rev-vdW-DF2 gives the elementary step HCHO* → CH2* + O* on F-covered Rh(111) with 11.9 preadsorbed F atoms per nm² (lateral cell area: 1.01 nm²) (remark: the barrier may be too high, as the path starts above the reactants' lowest state; the layer rearranges into a higher form than its reference, and a lower one may exist) a C-O distance in the transition state (breaking bond) of 1.93 Å, a magnitude of the transition state's imaginary frequency (rigid slab) of 491 cm-1, a net Bader charge on the adsorbate in the transition state of -0.41 e and a zero-point correction to the forward barrier of -0.07 eV.
rev-vdW-DF2 predicts that the reaction HCHO* → CH2* + O* on Ru(0001) precovered with 1.9 chd per nm² (1.59 nm² cell, chd: 1,3-cyclohexadiene) has a C-O distance in the transition state (breaking bond) of 1.82 Å, a magnitude of the transition state's imaginary frequency (rigid slab) of 584 cm-1, a net Bader charge on the adsorbate in the transition state of -0.91 e and a zero-point correction to the forward barrier of -0.10 eV.
rev-vdW-DF2 gives the carbon-depositing step COH* → OH* + C* on mixed hafnium/nitrogen-terminated HfN(100) a C-O distance in the transition state (breaking bond) of 1.81 Å, a magnitude of the transition state's imaginary frequency (rigid slab) of 272 cm-1, a net Bader charge on the adsorbate in the transition state of -0.72 e and a zero-point correction to the forward barrier of -0.04 eV.
rev-vdW-DF2 gives the surface reaction CF3C(O)O_ads → CF3CO_ads + O_ads on single-crystal Ir(100) a C-O distance in the transition state (breaking bond) of 1.86 Å, a magnitude of the transition state's imaginary frequency (rigid slab) of 329 cm-1, a net Bader charge on the adsorbate in the transition state of -1.06 e and a zero-point correction to the forward barrier of -0.08 eV.
rev-vdW-DF2 gives the reaction CO* → C* + O* on Al-terminated RuAl(100) precovered with 11.2 CO per nm² (lateral cell area: 1.07 nm²) (remark: the surface itself rearranges) a C-O distance in the transition state (breaking bond) of 1.90 Å, a magnitude of the transition state's imaginary frequency (rigid slab) of 269 cm-1, a net Bader charge on the adsorbate in the transition state of -2.37 e and a zero-point correction to the forward barrier of 0.01 eV.